{"compound": "the reaction Rh(acac)3* → Rh(CH3C(O)CHC(CH2)O)(acac)2* + H* on Rh(111) precovered with 3.8 NH per nm²", "system": "1.57 nm² cell, acac: acetylacetonate", "method": "harmonic transition-state theory on rev-vdW-DF2", "remark": "this method missed its lab check on clean surfaces' barriers; may be too fast, as any rise to the separated fragments isn't counted", "log₁₀ of the forward rate constant k_f (s⁻¹) at 200 °C": 9.7, "log₁₀ of the forward rate constant k_f (s⁻¹) at 300 °C": 10.4, "log₁₀ of the forward rate constant k_f (s⁻¹) at 400 °C": 10.9}
{"compound": "Si₂₈B₂₄N₅₄C₈H₁₀ model of amorphous SiBCN with 8 at.% hydrogen", "system": "reaction B-C + H2O → B-OH + H-C of one molecule with one B-C bond, at one 1.61 Å bond picked as typical, with the attacked B bonded to 2 N and 1 C, and the leaving C to 1 B and 3 Si at angles of 102°, 110° and 132° to the bond, in the product", "method": "r²SCAN+rVV10", "remark": "the glass is a bond-switching model", "distance of the departing carbon atom from the attacked boron atom [angstrom]": 2.80, "distance between the attacked B and the O of the molecule [angstrom]": 1.38, "interatomic distance between the reacting molecule's O and the migrating H [angstrom]": 2.41, "distance between the leaving C and the transferred H [angstrom]": 1.09}
{"compound": "amorphous In-Ga-Zn oxide (In:Ga:Zn = 2:1:1)", "system": "Zn atom (bonded to 4 O at 1.97 to 2.04 Å), defect-free, quenched sample 3", "method": "r²SCAN with semicore states", "remark": "such values missed their lab check; a learned potential made the glass", "⁶⁷Zn quadrupolar coupling constant C_Q [MHz]": 18.8}
{"compound": "CaMgSi₂O₆ glass", "system": "reaction Mg-O + H2O → Mg-OH + H-O of one molecule with one Mg-O bond, mean from a sample of 3 typical bonds", "method": "r²SCAN+rVV10", "remark": "barely checked against measurements; a learned potential made the glass; probably about 0.2 eV too low, to judge by coupled cluster on molecules; the search is unsure in glasses with a metal; at some sites the attacked bond doesn't fully break", "TS energy (relative to the isolated molecule and bare glass) [eV]": 0.78}
{"compound": "a-HfO₂ (6.7 OH/nm²)", "system": "reaction [C4H10O3P]* + Ru(tmm)(CO)3 → [C4H10O3P]Ru(tmm)(CO)2* + CO (Ru(tmm)(CO)3 = tricarbonyl(trimethylenemethane)ruthenium) at a full inhibitor layer of butylphosphonic acid (bound by BuPO3H2 + OH* → PC4H10O3* + H2O; 3.3 per nm²), less one molecule per cell,, lateral cell area: 1.19 nm²", "method": "ωB97M-V//r²SCAN+rVV10", "remark": "not checked against measurements; an unconfirmed saddle; one patch of a glass that a learned potential made", "apparent activation energy relative to the separated reactants [eV]": 0.83, "reaction barrier from the adsorbed state [eV]": 1.59}
{"compound": "amorphous SiO₂ with an areal fluorine density of 4.1 atoms/nm²", "system": "etch step (*O)SiF3 + HF(g) + HF(g) → *OH + HF(g) + SiF4(g) (HF breaking the last Si-O back bond, with a second HF as the proton's relay; once the site has reacted with 1 HF), Si site with initial Si-F bond lengths of 1.56, 1.57 and 1.57 Å and Si-O of 1.61 Å, cleavage of the 1.61 Å bond, 1.45 nm² surface cell", "method": "RPBE//r²SCAN+rVV10", "remark": "not checked against measurements; one patch of a glass that a learned potential made; one site of one small amorphous model; the surface is metastable, as it has a lower form", "E_coads (both molecules before reaction, negative when bound) [eV]": 0.09, "ΔE (separated reactants → separated products) [eV]": -0.62, "energy of reaction for the most favourable site examined, with reactants and products at infinite separation [eV]": -0.63, "final-state energy relative to the separated reactants (products still adsorbed) [eV]": -0.39, "combined desorption energy of the two volatile products [eV]": -0.23}
{"compound": "amorphous In-Ga-Zn-O (In:Ga:Zn = 2:2:1)", "system": "O atom (bonded to 2 In and 1 Zn; 2.97 Å from the defect) at interstitial H (charge -1; as H on metal; nearest metals In at 1.9 Å, In at 2.0 Å, Zn at 2.5 Å, Ga at 2.7 Å and Zn at 3.1 Å)", "method": "LAK on r²SCAN geometries", "remark": "such values missed their lab check; a learned potential made the glass; usually not the lowest form at this charge; includes a lasting rearrangement of the glass", "¹⁷O quadrupole coupling C_Q (eQV_zz/h) [MHz]": 4.58}
{"compound": "H interstitial in amorphous In-Zn-O (In:Zn = 2:1)", "system": "simulation cell of 168 atoms, sample ID 5", "method": "HSE06", "remark": "a learned potential made the glass; not checked against measurements; the RPA puts such levels lower in energy; the trap may ionise in a larger cell", "energy separation E_C − E_T for the +1/-1 transition between the lowest-energy sites of the two charge states [eV]": -1.01}
{"compound": "gas-phase ion-pair formation e⁻ + MnCpF → MnCp⁺ + F⁻ + e⁻", "method": "r²SCAN-D4//ωB97X-D3(BJ)", "remark": "not checked against measurements", "thermochemical onset at 0 K [eV]": 8.97}
{"compound": "amorphous In-Ga mixed oxide with a molar In-to-Ga ratio of 1:1", "system": "O atom (bonded to 3 In and 1 Ga; 3.89 Å from the defect) at interstitial H (charge +1; as a hydroxyl; nearest metals In at 2.6 Å, In at 2.7 Å, In at 2.7 Å, In at 3.0 Å and Ga at 3.0 Å)", "method": "HSE06 on r²SCAN geometries", "remark": "such values missed their lab check; a learned potential made the glass; includes a lasting rearrangement of the glass", "¹⁷O quadrupole coupling C_Q (eQV_zz/h) [MHz]": 2.50}
{"compound": "a free-standing (100) film of 8 cation layers cut from anatase (I41/amd) TiO2", "system": "2×1 cell, with 4 HF taken up on each face per 72 Å² cell", "method": "LDA on r²SCAN+rVV10 geometries", "remark": "not checked against measurements; these methods wrongly put other TiO2 phases below rutile", "E_rel (refs. bulk P42/mnm rutile and free HF, 0 K) [meV per cation]": -176.3, "relative energy of the corresponding bulk phase (bulk rutile, P42/mnm, taken as zero) [meV per cation]": -35.8}
{"compound": "pair of neutral Mo and I atoms in vacuum", "system": "lowest electronic state found, relative to the separated-atom limit", "method": "scalar-relativistic Hartree-Fock", "remark": "not checked against measurements", "potential energy of interaction with the atoms 2.4 Å apart [eV]": -0.975}
{"compound": "bare Ru(0001)", "system": "reaction C4H9S* + NH3 → BuSH + NH2* at a full inhibitor layer of butanethiol (bound by BuSH → C4H9S* + ½ H2; 5.7 per nm²), 1.57 nm² cell, gas at 10 Pa", "method": "transition-state theory on r²SCAN+rVV10", "remark": "this method missed its lab check on layers' densities and losses; a higher saddle may lie on the way; includes a rearrangement of the surface; the loss may only thin the layer", "log10 of the net rate per site in s⁻¹ at 150 °C, ignoring competing reactions": -13.9, "log10 of the net rate per site in s⁻¹ at 250 °C, ignoring competing reactions": -10.7, "log10 of the net rate per site in s⁻¹ at 350 °C, ignoring competing reactions": -8.8, "log10 of the net rate per site in s⁻¹ at 450 °C, ignoring competing reactions": -7.5}
{"compound": "the gas-phase dissociative electron attachment e⁻ + As(OMe)2 → As(OMe)⁻ + OCH3", "method": "CCSD(T)//ωB97X-D3(BJ)", "remark": "not checked against measurements", "thermochemical onset at 0 K [eV]": 2.19}
{"compound": "gas-phase dissociation AlMeCl → AlMe + Cl", "method": "CCSD(T)//ωB97X-D3(BJ)", "remark": "not checked against measurements", "dissociation energy at 0 K [eV]": 3.55}
{"compound": "the gas-phase reaction SnCl2(NH2)2 → SnCl2(NH2) + NH2", "method": "a collision-limit estimate on PBE0-D3(BJ)", "remark": "not checked against measurements", "log10 of the upper-bound first-order rate constant (s⁻¹) in the high-pressure limit at 200 °C": -13.1, "log10 of the upper-bound first-order rate constant (s⁻¹) in the high-pressure limit at 300 °C": -7.7, "log10 of the upper-bound first-order rate constant (s⁻¹) in the high-pressure limit at 400 °C": -3.8}